Simulation summary

| crystal | system | functional | remark | electron affinity χ [eV] |
|---|---|---|---|---|
| tin sulfide (SnS2) | 2D sheet, +3% in-plane biaxial strain | DFT-PBEsol | - | 5.35 |
| GeSb2Te4 | sheet, +1% biaxial strain in its plane | DFT-PBE | doubtful | 4.40 |
| hafnium sulfide (HfS3) | 2D sheet | DFT-PBEsol | - | 4.91 |
| P2O3 | 2D sheet | DFT-PBE | - | 2.60 |
| InGa5Te5Se | 2D sheet | DFT-PBEsol | doubtful | 3.79 |
| ordered W0.5Mo0.5S2 | 2D sheet, uniaxially strained in-plane by +1%, normal to a shortest lattice vector | DFT-HSE06 | - | 3.92 |
| Bi2Se2Te | 2D sheet, +1.5% in-plane biaxial strain | DFT-r2SCAN | - | 5.00 |
| zirconium tin platinum selenide (Zr2SnPtSe8) | 2D sheet | DFT-HSE06 | - | 5.19 |
| ordered MoS1.5Se0.5 | 2D sheet, uniaxial strain εxx = -1.5%, x ∥ shortest lattice vector | DFT-PBEsol | doubtful | 3.82 |
| GeSb2STe3 | 2D sheet, uniaxial strain εxx = -0.8%, x ∥ shortest lattice vector | DFT-r2SCAN | doubtful | 4.01 |
| lead tin oxide (PbSnO2) | 2D sheet, uniaxially strained in-plane by +2%, normal to a shortest lattice vector, remaining dimensions unchanged | DFT (LDA) | doubtful: the k-points may have missed a band edge, or a crossing of bands | 2.52 |
| platinum sulfide (PtS2) | 2D sheet | DFT-HSE06 | - | 4.37 |
| Sb2S3 | 2D sheet, uniaxially strained in-plane by +2%, normal to a shortest lattice vector, remaining dimensions unchanged | DFT-r2SCAN | - | 4.06 |
| InGe2SbS5 | 2D sheet | BLYP | doubtful | 4.27 |
| CdSn5O6 | sheet | TPSS | doubtful | 3.07 |
| Pb2Si4As3P3 | 2D sheet, cell parameters taken from Si4Ge2As3P3 | DFT-PBE | doubtful | 4.09 |
| ordered Ga0.5Al0.5Te | 2D sheet, -1.6% in-plane biaxial strain | PBE0@PBE | doubtful | 3.03 |
| ZrMo2O8 | sheet, +3.2% uniaxial strain in its plane, at right angles to a shortest lattice vector | PBE+U | - | 5.34 |
| GaSe | sheet | HSE06@PBE | - | 3.68 |